Computed values

## triclinic Fe2 O24 P6 Ti3 V1 (P1)
r²SCAN+U shifted to the HSE06 gap results
refractive index at long wavelengths: 1.87
electronic permittivity: 3.50
refractive index at 589 nm: 1.79
birefringence at long wavelengths: 0.177
birefringence at 589 nm: 0.129
onset of direct absorption at 1 per μm: 1.58 eV